Computed values

(111) cleavage with Rh replacing Cu atoms at the fracture plane in cubic Cu (copper) (No. 225) (4.52 Rh per nm² or 1 per 4 primitive cells of the plane, neutral cell, cut between atomic planes 2.06 Å apart) was studied in RPBE on rescaled r²SCAN geometries (remark: the same calculation in r2SCAN missed its lab check), where its change in relaxed work of separation per Rh atom (bulk-to-surface segregation energy, negative if embrittling) equals 0.22 eV and its relative change in relaxed work of separation with respect to the pure crystal equals 6.8 %.